Calculated properties

compound & space group & case & theory & remark & emission width at 0 K (hole capture at charge -2) [eV] \\
\hline
monoclinic HfO2 & P21/c & F on O's site next to interstitial H, on the O site with 4 Hf neighbours at a mean 2.20 Å, net spin 1 μB at charge -1 and 0 μB at charge -2, in a metastable form at charge -1 & DD-r²SCAN & it has rearranged away from the named sites; one charge is never the lowest (negative U); the host also self-traps holes; such values missed their lab check & 0.49 \\